Simulation summary

ZrNbB4 (Pmma, no. 51), 2/2 SL / DFT-r2SCAN / dimensionless electron–phonon coupling λel-ph 0.559 / mean free path of electrons at 300 K 7.974 nm